Calculated properties

Calculations on an MFM capacitor at V = 0 (film: Pca21 Hf0.5Zr0.5O2 (001), both electrodes: NbN (111) with N termination) (8 cation planes thick, ordered alloy, rock-salt NbN strained to fit the film, abrupt single-domain model, polarization counted from cubic fluorite) with PBEsol on r2SCAN+rVV10 geometries (remark: the same calculation in HSE06 missed its lab check; an electrode reconstructed) yield a hole barrier (interface that the polarization points toward) of 0.75 eV.